{"compound": "thortveitite-type Mn2As2O7", "system": "(110) slab, 5.2 Å thick film", "method": "HSE06", "remark": "not the ground state", "calculated band gap [eV]": 3.69}
{"compound": "Rb2Co2NiS4", "space_group": "Fmmm", "system": "(110) surface, 9.8 Å film", "method": "HSE12s", "electron affinity [eV]": 2.70}